{"formula": "near-interface V_O for SiO2 on polar 4H-SiC faces, model 3", "case": "5.3 Å into a-SiO2 from interface 1 (a-SiO2 on Si-face (0001) 4H-SiC), 2 Si neighbors", "xc": "DFT (r2SCAN)", "remark": "one site in one model; one charge is only metastable; the same calculation in HSE06 missed its lab check", "defect level (+1/0) above E_V of 4H-SiC [eV]": -0.47}